rhombohedral Li2BiNbO6 (R3) was studied in revTPSS, where its theoretical direct gap E_g,dir equals 1.816 eV.
tetragonal MgEr2Ni2 (P4/mbm) was studied in GGA-PBE, where its volume equals 19.6 Å³/atom.
cubic CaMgGe (F-43m) (-1% biaxial strain in the (111) plane) was studied in GGA-PBEsol (remark: without LO-TO splitting), where its top zone-centre optical mode equals 231 cm⁻¹.
rhombohedral ordered Sn0.5Si0.5C (R3m) was studied in PBE+D3, where its bulk modulus equals 133 GPa.